| formula | symmetry | system | method | cubic anharmonicity of the forces at classical thermal amplitudes as a percentage of the harmonic term | percent 4-phonon contribution to τ⁻¹ of heat-carrying phonons | tunnelling contribution as a percentage of thermal conductivity |
|---|---|---|---|---|---|---|
| Ni2FeTaO6 | R3 | at 300 K | r²SCAN+U | 16 | 4 | 4 |